We ran DFT (r2SCAN) on TlLaGe2O6 in #15 and found that its formation energy from the elements is -2.2 eV atom⁻¹. We ran DFT (r2SCAN) on Mn4Fe8Ru2Si4Bi5 in #65 and found that its total magnetic moment per atom is 1.6 μB/atom. When magnesium sulfite (MgSO3) in #148 is calculated with DFT (r2SCAN), the volume is 12 Å³/atom. When Tl3In3SiS8 in #9 is calculated with r²SCAN+rVV10, the rigidity modulus is 9 GPa and the Young's modulus E is 24 GPa. When BaSrSn(001) in #62 is calculated with DFT (r2SCAN), the r2SCAN E_ads(NH3, molecular) is -0.71 eV. We ran r²SCAN+D4 on Sb2AsS2(20-1) in #12 and found that its VBM depth below vacuum is 4.5 eV. When the (001) surface of Co21PdAl17Te2 in I4mm is calculated with DFT (r2SCAN), the adsorption energy of OH calculated with the r²SCAN functional is 1.05 eV, the adsorption energy of H2O calculated with the r²SCAN functional is -0.25 eV and the adsorption energy of OH relative to that of H2O at the r²SCAN level is 1.30 eV. We ran DFT (r2SCAN) on Mn3Al2Te6 in P-31c and found that its rigidity modulus is 15 GPa and its Young's modulus E is 40 GPa. In the lab, CuAlTe2 (I-42d) shows a band gap of 2.06 eV (chalcopyrite, 300 K). We ran hybrid DFT (HSE06) on chalcopyrite copper aluminum ditelluride and found that its calculated Eg^dir is 2.20 eV. We ran DFT (r2SCAN) on Li7ScHf2N6 in #162 and found that its total magnetic moment per atom is 0.0 μB/atom. When Cu7Se4 in #164 is calculated with DFT (r2SCAN), the bulk modulus B is 33 GPa. We ran DFT (r2SCAN) on Na2PtCuSn2(0001) in #156 (remark: on the Na side of (0001), C next to Pt, O to Na and Sn) and found that its DFT-r2SCAN reaction barrier for CO2 dissociation from the adsorbed molecular precursor is 1.45 eV, its Ea(CO2(g) dissociative adsorption, r2SCAN) is 0.24 eV, its energy of dissociatively adsorbed CO2 with adjacent fragments, using the r²SCAN functional is -0.24 eV and its TS energy for CO2 bond scission calculated with the r2SCAN meta-GGA is 0.24 eV. We ran r²SCAN+rVV10 on ordered Ba1.5Sr0.5C3(010) in #2 and found that its VBM depth below vacuum is 1.4 eV. We ran DFT (r2SCAN) on CuAg14Sn in #47 and found that its total magnetic moment per atom is 0.0 μB/atom. We ran r²SCAN+U on Li3NiFeSc3O8 in #5 and found that its formation energy from the elements is -2.8 eV atom⁻¹. We ran DFT (r2SCAN) on Mo3N3H in #150 and found that its formation energy from the elements is -0.4 eV atom⁻¹.